Computed values

aluminum nitride, Ca–Zr complex (Ca_Al–Zr_Al), charge -1, spin 1/2, about Cs symmetry, nucleus: Al with 4 N at 1.89 to 1.90 Å, 5.29 Å from the atom with the most spin by r²SCAN on HSE06 geometries -> ²⁷Al CQ 2.04 MHz, spin density integrated over the atom's Voronoi cell 0.003 electrons
α-alumina, interstitial Ta atom, charge +1, spin 1, about S6 symmetry, nucleus: Al with 6 O at 1.82 to 2.01 Å, 2.87 Å from the atom with the most spin, mean of 6 alike by PBEsol on HSE06 geometries (remark: the sign means little, as η is near 1) -> ²⁷Al CQ 3.13 MHz